DFT results

Compound, Symmetry, Case, Theory, Remark, Result
ScBi2FeO6, R3, -2% biaxial strain in the (0001) plane, HSE06, -, largest on-site spin moment 4.199 μ_B
BaTi3O6, P4/mmm, at 12 GPa, PBE, -, largest on-site spin moment 0.999 μ_B
MnB3O6, Ibam, -, r2SCAN, -, largest on-site spin moment 4.350 μ_B
Sr2La2Cr4O11, Cmmm, -, PBE+U, -, largest on-site spin moment 2.870 μ_B
LiMn₂S₄, Fd3̄m, -, LDA, -, largest on-site spin moment 2.434 μ_B
FLi₈O₅V, P6₃, -, PBE+U, -, largest on-site spin moment 1.850 μ_B
Co₆MoTa, P4/mmm, (001)-plane biaxial strain: +4.5%, PBE, doubtful, largest on-site spin moment 0.815 μ_B
GeMgMnO₅, C2/c, -, PBE+U, -, largest on-site spin moment 3.130 μ_B
Cu2CoSnS4, Fmm2, "+2% biaxial strain in the (001) plane, other dimensions held", PBEsol, -, largest on-site spin moment 1.922 μ_B; energy relative to the unstrained structure 7.708 meV per atom; avg. in-plane stress (+ = tension) 3.354 GPa
AgCs₂F₁₂Fe₃, C2/m, -, r2SCAN, -, largest on-site spin moment 4.270 μ_B
MnBi2Te4, -, "sheet, +2% biaxial strain in its plane", RPBE, -, largest on-site spin moment 4.162 μ_B
K₂MnO₃, Cmcm, -, PBE+U, -, largest on-site spin moment 2.980 μ_B